1. β-Si3N4(0001) terminated with 6.0 OH nm⁻² and 6.0 NH nm⁻², ordered monolayer of the silanetriol C6H8O3Si (O-H* + R-Si(OH)3 → O-Si(OH)2R* + H2O, R = phenyl), 4 molecules/nm², 2 per cell: r2SCAN+rVV10 on rev-vdW-DF2 geometries (remark: this kind of calculation missed its lab check; such changes were mostly too negative; the silanes aren't cross-linked) ΔΦ (vacuum level shift, no band bending) -2.54 eV
2. wurtzite AlN with Zn on 6.25% of the cation sites and compensating vacancies on 2.08% of the N sites, stress-free, one quasi-random Al45Zn3N47 cell: HSE06 hybrid DFT (remark: the same calculation in r2SCAN+rVV10 missed its lab check) thickness-mode electromechanical coupling coefficient kt² 7.7 %
3. palladium monosilicide (PdSi) [Pnma], nitrogen displaced off-center from the palladium lattice site: r2SCAN meta-GGA defect relaxation volume (192-site supercell) -1.1 Å^3, distance from the point-defect atom to the closest silicon atom 1.73 angstrom, off-center displacement of the N defect atom 1.33 angstrom, Bader charge on the N point-defect atom -2.36 e
4. aluminum replacing hafnium paired with a vacancy of oxygen at the 180-degree domain wall on (010) in polar orthorhombic (Pca21) Hf0.5Zr0.5O2, tetragonal distortion pattern retained, polar layers in registry, alternating cation planes along [001], q = +1, defect pair at fractional coordinates (0, 0, 0) and (-0.25, -0.25, -0.25) of the nonpolar parent, 3-coordinate O site, 53 Å² of wall per pair: r2SCAN on r2SCAN+rVV10 geometries (remark: not checked against measurements; the defect partly reverses its neighbours; the wall slides freely from some places; uncorrected for its images' field, which can attract the wall) domain-wall binding energy of the defect (positive = bound) 0.833 eV
5. MgO [Fm-3m], interstitial N: DD-RSH-CAM (remark: a lower state may be missing; a further charge may be stable; the carriers may be the host's own; a charge may not be stable; this method missed its lab check) most positive thermodynamically stable charge state 3 e
6. hydroxylated monoclinic ZrO2(-111) with 4.5 bridging OH nm⁻², tetrakis(dimethylamido)hafnium adsorbed on a full inhibitor layer of bis(dimethylamino)dimethylsilane (bound by SiMe2(NMe2)2 + H* → SiC4H12N* + C2H7N; 2.3 per nm²), 1.33 nm² periodic slab, gas held at 10 Pa: transition-state theory on r2SCAN+rVV10 (remark: not checked against measurements; the reference layer relaxed to a lower form; with estimated vibrations) log10(equilibrium coverage) of the molecularly adsorbed species at 250 °C, as a fraction of sites and with reactions neglected -10.6
7. HfO2/Si(001) interface, O atom (bonded to 2 Si at 1.72 to 1.74 Å and 1 Hf at 2.24 Å; at the interface) in a stack: r2SCAN ΔSCF on HSE06 geometries (remark: atoms' shifts narrowly missed their lab check; one small model of the interface) ΔBE(O 1s) vs. the amorphous HfO2 interior mean 1.81 eV
8. gaseous acnac, name: the neutral radical of the 4-methylamino-3-penten-2-onato ligand: PBE0-D3(BJ)//ωB97X-D3(BJ) (remark: not checked against measurements) vertical IP 8.70 eV, adiabatic ionisation energy to the rearranged cation 5.96 eV, vertical electron affinity (VEA) 1.80 eV, VDE of the anion 2.49 eV
9. the reaction CH3CH* → CH3C* + H* on Ru/Si-terminated CsCl-type RuSi(110): r2SCAN+rVV10//rev-vdW-DF2 (remark: not checked against measurements) ΔE of reaction with adsorbates at infinite separation -0.10 eV
10. gas-phase reaction ZrCl3(NEt2) → ZrHCl3 + EtN=CHMe: transition-state theory on r2SCAN-D4//PBE0-D3(BJ) (remark: not checked against measurements; the saddle lies below the separated products) log10 of the high-pressure-limit rate constant in s⁻¹ at 200 °C -5.3, log10 of the high-pressure-limit rate constant in s⁻¹ at 300 °C -2.0, log10 of the high-pressure-limit rate constant in s⁻¹ at 400 °C 0.3
11. pre-reaction complex of the gas-phase reaction Al(CH3)3 + Si(O)(OSiH3)3 → Al(CH2)(CH3)2 + Si(OH)(OSiH3)3, doublet; second reactant: a molecular model of a non-bridging oxygen, which is an Si-O radical; surface modeled: silica: ωB97X-D3(BJ) carbon–hydrogen distance for the bond that the reaction cleaves 1.09 angstrom, Mayer bond index of the C-H bond that the reaction cleaves 0.94, separation of the oxygen and hydrogen atoms between which the reaction forms a bond 3.04 angstrom, Mayer bond order of the O–H bond formed in the reaction 0.00
12. hydroxylated m-HfO2(-111) surface (OH coverage: 2.3 nm⁻² terminal, 2.3 nm⁻² bridging), band of the bend of OH bonded to Hf (one mode per cell) at the reacting site before the step O-H* + ZnEt2 → O-ZnEt* + C2H6, supercell cross-section 1.3 nm²: DFT (PBEsol) (remark: not checked against measurements) infrared band strength per cell for out-of-plane polarisation 19 km/mol
13. gaseous P(NMe2), name: (dimethylamido)phosphorus: ωB97X-D3(BJ) q_Hirshfeld(P) -0.05 e, Hirshfeld group charge q(NMe₂) 0.05 e
14. CCHO* + O* → CCO* + OH* on Mo(111): r2SCAN+rVV10//rev-vdW-DF2 (remark: the same calculation in rev-vdW-DF2 missed its lab check) Ea relative to separately adsorbed reactants 1.27 eV
15. clean (100)-oriented TiN surface, reaction [C2H5O]* + Ru(EtCp)2 → EtCp* + [C2H5O]Ru(EtCp) (Ru(EtCp)2 = bis(ethylcyclopentadienyl)ruthenium) at a full inhibitor layer of ethanol (bound by EtOH → C2H5O* + ½ H2; 6.7 per nm²), less one molecule per cell,, 1.78 nm² periodic slab, gas held at 10 Pa: transition-state theory on r2SCAN+rVV10 (remark: not checked against measurements; a lower path may exist; from a constrained structure, not a true saddle; its electronic state is in doubt; with estimated vibrations) activation energy for reaction out of the adsorbed state from the Arrhenius equation at 250 °C 5.75 eV, log10(ν / s⁻¹) of the reaction out of the adsorbed state at 250 °C 13.5, log10(k/s⁻¹) from the adsorbed state at 250 °C -41.9
16. a 5-layer stack of WS2 in AbA CaC BcB CaC AbA stacking, sites lettered from the bottom, anions in capitals: rev-vdW-DF2 with spin-orbit coupling (remark: not checked against measurements) energy of the valence band top at the Gamma point measured from the vacuum level above -5.423 eV, VBM weight on layer 1 from the bottom 8 %, VBM weight on layer 2 from the bottom 27 %, VBM weight on layer 3 from the bottom 30 %, VBM weight on layer 4 from the bottom 27 %, VBM weight on layer 5 from the bottom 8 %